Calculations on InAg2BSe4 in I-4 with WC yield a mean electron effective mass of 0.09 electron masses. Calculations on Ga2InCd3P3Se3 in Cm with DFT-r2SCAN yield a mean electron effective mass of 0.09 electron masses.